First-principles data

We ran DFT (r2SCAN) on monoclinic AgAlSeS [Cc, #9] and found that its phonon contribution to the Helmholtz free energy (T = 50 K) is 36 meV/atom, its phonon contribution to the Helmholtz free energy (T = 100 K) is 31 meV/atom, its phonon contribution to the Helmholtz free energy (T = 200 K) is 10 meV/atom, its phonon contribution to the Helmholtz free energy (T = 298 K) is -21 meV/atom, its phonon contribution to the Helmholtz free energy (T = 600 K) is -158 meV/atom and its phonon contribution to the Helmholtz free energy (T = 1000 K) is -397 meV/atom.
We ran r2SCAN+SOC on holes in the valence band of orthorhombic Ba₃Sr₄O₇ [Immm, #71] and found that its maximum power factor divided by relaxation time at 300 K is 23 ×10¹⁰ W/(m K² s), its maximum power factor divided by relaxation time at 600 K is 53 ×10¹⁰ W/(m K² s) and its maximum power factor divided by relaxation time at 900 K is 68 ×10¹⁰ W/(m K² s).
We ran r2SCAN and r2SCAN+rVV10 on C5H11KO8S [P21] and found that its max. EO coefficient rij is 0.35 pm/V, its maximum n³r is 1.41 pm/V and its largest n³r divided by the dielectric constant along the field is 0.32 pm/V.
We ran DFT (r2SCAN) on triclinic AgV₂O₆ [P1̄, #2] (at 300 K) and found that its phonon thermal conductivity (κph) is 5.6 W/mK, its isotope-pure lattice thermal conductivity (LTC) is 5.6 W/mK, its phonon thermal conductivity κph in grains of size 100 nm is 4.4 W/mK, its thermal diffusivity of the lattice is 2.1 mm²/s, its constant-volume heat capacity is 2.67 MJ/(m³ K) and its heat-capacity-weighted anharmonic phonon linewidth as a percentage of frequency is 2.3.
We ran DFT (r2SCAN) on orthorhombic SrB₄O₇ [Pmn2₁, #31] (remark: signs depend on the cell's orientation) and found that its piezoelectric charge constant (d15) is -2.2 pC/N, its piezoelectric charge constant (d24) is -0.6 pC/N, its piezoelectric charge constant (d31) is -1.9 pC/N, its piezoelectric charge constant (d32) is -1.4 pC/N and its piezoelectric charge constant (d33) is 0.4 pC/N.
When hexagonal ordered W₀.₅Mo₀.₅Se₂ [P6̄m2, #187] is calculated with DFT (r2SCAN), the Fröhlich polaron binding energy Ep (hole) is 1 meV and the electron polaron binding energy (Fröhlich model) is 1 meV.
We ran DFT (r2SCAN) on tetragonal AgGa₅S₈ [P4̄2m, #111] and found that its specific isochoric heat capacity cv at T = 298 K is 0.437 J g⁻¹ K⁻¹.
We ran DFT (r2SCAN) on monoclinic Ag₂In₂SiS₆ [Cc, #9] and found that its max. EO coefficient rij is 2.80 pm/V, its maximum n³r is 40.3 pm/V and its largest n³r divided by the dielectric constant along the field is 4.01 pm/V.
When HgZnS2 [Pmn21] (at 300 K) is calculated with DFT (r2SCAN), the phonon thermal conductivity (κph) is 1.3 W/mK, the isotope-pure lattice thermal conductivity (LTC) is 1.4 W/mK, the phonon thermal conductivity κph in grains of size 100 nm is 0.97 W/mK, the thermal diffusivity of the lattice is 0.79 mm²/s, the constant-volume heat capacity is 1.70 MJ/(m³ K) and the heat-capacity-weighted anharmonic phonon linewidth as a percentage of frequency is 3.7.
When DyFeO₃ orthoferrite is calculated with r2SCAN+U and HSE06, the position of the strongest infrared absorption band is 319 cm⁻¹, the integrated intensity of the strongest infrared absorption band is 963 km/mol, the IR intensity summed over all modes is 4948 km/mol and the highest infrared-active longitudinal optical mode frequency is 666 cm⁻¹.
We ran r2SCAN+U on orthorhombic ScMoO₄ [Pbcn, #60] and found that its √⟨u²⟩ per Cartesian component for Sc at 0 K is 0.043 Å, its √⟨u²⟩ per Cartesian component for Mo at 0 K is 0.031 Å and its √⟨u²⟩ per Cartesian component for O at 0 K is 0.055 Å.
We ran r2SCAN+rVV10 on orthorhombic ordered Sn₀.₅Ge₀.₅Se [Pmn2₁, #31] (at 300 K) and found that its median group speed of heat-carrying modes in the direction of best heat conduction is 1.3 km/s and its median relaxation time of heat-carrying phonons along the highest-κ direction is 9.3 ps.